Calculated properties

Compound & Symmetry & Functional & Remark & Energy of formation [eV/atom] & lab value \\
\hline
Sc2CH2 & I-4m2 & PET-OMAD-S (machine-learned potential) & - & -0.22 & - \\
Ta2MoC3 & I4/mmm & DFT-PBE & - & -0.41 & - \\
rutile-type tungsten dioxide & - & TPSS & doubtful: it includes the strain energy of another functional's geometry & -1.80 & WO2 (P21/c): formation enthalpy -134 kcal/mol \\
DyNi8Ge5 & Pmmn & DFT-PBE & - & -0.39 & - \\
Al6AsSb5 & Cm & MACE-MPA-0 (machine-learned potential) & - & -0.20 & - \\
Al4N3P & P-6m2 & PBEsol+D3(BJ) & doubtful: it relaxed to a cell whose proportions differ from the given one's by over 8% & -0.04 & - \\
Hf5ZrN6 & P-6m2 & PW91 & doubtful: it includes the strain energy of another functional's geometry & -1.71 & - \\
Mg3Bi & Pm-3m & rSCAN & - & -0.11 & - \\
HfNbSe4 & P-4m2 & MACE-MPA-0 (machine-learned potential) & - & -0.69 & - \\
Ni6MnS8 & Fm-3m & DFT-r2SCAN & doubtful & -0.43 & - \\
ordered In0.875Al0.125As0.75Sb0.25 & Pm & DFT-PBEsol & - & -0.16 & - \\
NiAs-type titanium monosulfide & - & DFT-PBE & doubtful: it includes the strain energy of another functional's geometry & -1.44 & formation enthalpy -65 kcal/mol (298 K) \\
scandium monotelluride (ScTe) & F-43m & DFT-PBE & doubtful: it includes the strain energy of another functional's geometry & -0.77 & - \\
CoCu3Al3 & R3m & MACE-MPA-0 (machine-learned potential) & - & -0.14 & - \\
ScBi2TiO6 & R3 & DFT-PBE & - & -2.18 & - \\
HfWO5 & Amm2 & DFT-r2SCAN & doubtful: it includes the strain energy of another functional's geometry & -2.83 & - \\